Formula & Case & Functional & d(C–Si) at the transition state for the bond being cleaved [Å] & Imaginary frequency of the transition state (magnitude, rigid slab) [cm⁻¹] & net Bader charge of the adsorbate at the transition state [e] & ZPE(TS) − ZPE(reactant state) [eV] \\
\hline
elementary step SiH$_3$CH$_3$* → CH$_3$* + SiH$_3$* over the Si termination of Mo$_3$Si(110) in the presence of preadsorbed bromine (7.4 atoms/nm²) & 1.35 nm² surface supercell & rev-vdW-DF2 & 2.26 & 146 & -0.48 & -0.03 \\
the reaction SiCH2CHCH2* → CH2CHCH2* + Si* on Co/Si-terminated CoSi2(110) & - & rev-vdW-DF2 & 2.07 & 152 & -0.52 & -0.06 \\
cyclo[C(CH$_3$)(SiCl)CHCHCHCH](ads) → MeCp(ads) + SiCl(ads) on ZrSi$_2$(021) with Si termination (c < a < b setting) & - & rev-vdW-DF2 & 2.29 & 142 & -0.67 & -0.02 \\